CoPdNi, (11-20) film, about 8 Å thick
functional: LDA
total magnetic moment per atom: 0.92 Bohr magnetons per atom